Calculated properties

YNi5 (space group P6/mmm), (21-31) surface by r2SCAN -> surface formation energy 2.15 J m⁻²
BaAu2GeSe4 (space group I222) by HSE06 -> enthalpy of formation -0.80 eV atom⁻¹
elemental chromium (Cr) (space group Pm3̄n, no. 223) by Meep, on r2SCAN -> WGP extinction ratio at 193 nm 12.5 dB, WGP transmission T (λ = 193 nm) 31 %
LiBe₄P₃ (space group R3̄m, no. 166) by HSE06 -> theoretical energy gap 1.43 eV
CaPrSi₃ (space group P2₁/m, no. 11), (110) face by r2SCAN -> surface formation energy 0.80 J m⁻²
Ti2CN (space group R-3m) by r2SCAN+DMFT at 600 K with no U on the anions -> DMFT optical spectral weight below 0.5 eV relative to band theory 93 %, daylight transmittance of a 10 nm film of the metal from dynamical mean-field theory 50 %, DMFT solar absorptance of a flat surface 47.7 %, DMFT absorption coefficient at 5000 nm 58.9 per μm, DMFT reflectance at 5000 nm 97 %, paramagnetic gap from the DMFT optics calculation 0.0 eV
MnFe₃Al₄ (space group P4/mmm, no. 123), non-spin-polarized by r2SCAN -> enthalpy of formation -0.01 eV atom⁻¹
L11 silver antimony ditelluride by r2SCAN+rVV10 -> plasma frequency anisotropy ωp,mid/ωp,max along the principal axes 1, fraction of incident solar radiation absorbed by a flat surface 33 %, daylight transmittance at a film thickness of 200 nm 0.00 %, −ε1/ε2 at 555 nm 0.43, reflectance at 555 nm 76 %, ΔR between polarizations at 555 nm 1 points
ScPtBi (space group F-43m) by r2SCAN -> thermal-conductivity-weighted median phonon mean free path at 300 K from r2SCAN BTE calculations 87.2 nm, four-phonon scattering fraction for heat-carrying modes at 300 K from the Boltzmann transport equation with r2SCAN 8.5 %, increase in κL from natural abundance to isotopically pure at 300 K in r2SCAN 0.31 %
SrPtO₃ (space group Cmcm, no. 63) by HSE06 -> average volume per atom 12.3 Å³/atom
Nb5Ge4 (space group Pnma), (011) surface by PBEsol -> E_vac − EF 4.50 eV
ScIrO₄ (space group P2/c, no. 13) by r2SCAN -> rigidity modulus 74 GPa, Young modulus 198 GPa
monoclinic indium digermanate by strained cells' levels (r2SCAN, without spin-orbit coupling) -> deformation potential Ξ of the conduction band 7.1 eV
Ag₂MgGeTe₄ (space group I4̄, no. 82), temperature: 300 by r2SCAN -> lattice contribution to the thermal conductivity at 300 K, maximized over direction (Boltzmann equation, r2SCAN functional) 1.08 W m-1 K-1, κL (avg., isotopically pure, 300 K, r2SCAN-BTE) 1.06 W m-1 K-1, four-phonon scattering fraction for heat-carrying modes at 300 K from the Boltzmann transport equation with r2SCAN 25.5 %, thermal-conductivity-weighted median phonon mean free path at 300 K from r2SCAN BTE calculations 54.9 nm, a-axis lattice thermal conductivity at 300 K (r2SCAN, phonon BTE) 1.03 W m-1 K-1, component of the lattice thermal conductivity tensor along b at 300 K (DFT-r2SCAN, BTE) 1.03 W m-1 K-1
Ba₃Ti₃O₈ (space group C2/m, no. 12) by r2SCAN -> ρ_calc 5.80 g/cm³, energy above the convex hull of competing phases 29 meV per atom, cohesive energy per atom 6.29 eV atom⁻¹, total DOS at the Fermi energy 0.19 per eV per atom
YIn(PO4)2 (space group I-4m2) by r2SCAN -> enthalpy of formation -2.75 eV atom⁻¹
La₃GaO₆ (space group Cmc2₁, no. 36) by r2SCANh -> magnetic moment 0.00 μB per atom
NdSb₃Te₆ (space group P2₁/m, no. 11) by r2SCAN with independent particles and HSE06's gap, where absorption reaches 1 per μm (remark: by direct transitions alone, 0.24 eV above the indirect gap) -> optical absorption edge taken at α = 1 μm⁻¹ 0.89 eV
mercury(II) sulfide (HgS) (space group P6₃mc, no. 186) by r2SCAN -> compression modulus 58 GPa; vs experimental value: HgS (phase not stated): bulk modulus 68.6 GPa
defect chalcopyrite cadmium indium telluride (space group I4̄, no. 82) by phonons at Γ and the response to a field (r2SCAN+rVV10) -> DC dielectric constant specified in the AMSET settings 11.5, ħω_po 19 meV
Fe13Si2 (space group P-1) by r2SCAN -> magnetic moment 2.17 μB per atom
Rh3Te2 (space group Cmcm), (110) surface by r2SCAN -> E_vac − EF 4.67 eV
Rb₂Sb₄O₁₁ (space group C2/m, no. 12), (001) face by r2SCAN -> surface formation energy 0.82 J m⁻²
Zr₅BN₄ (space group I4/m, no. 87) by r2SCAN -> ρ_calc 6.93 g/cm³, energy above the convex hull of competing phases 20 meV per atom, cohesive energy per atom 7.10 eV atom⁻¹, total DOS at the Fermi energy 0.26 per eV per atom
YInN₂ (space group Pmma, no. 51) by the Wannier-Mott model (on r2SCAN's masses and permittivity) (remark: by the Wannier-Mott model) -> theoretical electron–hole binding energy counted in the optical gap E_opt 0.04 eV
RbHS₃ (space group P2₁, no. 4) by HSE06 -> theoretical direct gap Eg^dir 2.98 eV
LuZr₂N₃ (space group Immm, no. 71) by the bands' velocities (r2SCAN, with PBEsol's spin-orbit correction) -> plasma frequency ωp (r²SCAN, with any spin-orbit correction) 6.85 eV
Ac₂Be₂O₅ (space group C2/c, no. 15), (112) face by r2SCAN (remark: may be polar) -> surface formation energy 1.18 J m⁻²
Rb₃In₂As₂ (space group Immm, no. 71) by r2SCAN+rVV10 -> magnetic moment 0.00 μB per atom
tetraphosphorus triselenide (P₄Se₃) (space group Pnma, no. 62) by r2SCAN+D4 -> average volume per atom 26.9 Å³/atom
CdAlSbTe (space group R3m) by r2SCAN -> a-axis lattice thermal conductivity at 300 K (r2SCAN, phonon BTE) 9.83 W m-1 K-1, component of the lattice thermal conductivity tensor along b at 300 K (DFT-r2SCAN, BTE) 9.83 W m-1 K-1, c-axis phonon thermal conductivity κph at T = 300 K (Boltzmann transport equation, r²SCAN meta-GGA) 7.09 W m-1 K-1, thermal-conductivity-weighted median phonon mean free path at 300 K from r2SCAN BTE calculations 63.0 nm, κL (avg., isotopically pure, 300 K, r2SCAN-BTE) 9.11 W m-1 K-1, four-phonon scattering fraction for heat-carrying modes at 300 K from the Boltzmann transport equation with r2SCAN 19.4 %
SrIrIn₂ (space group Cmcm, no. 63) by r2SCAN+rVV10 -> compression modulus 65 GPa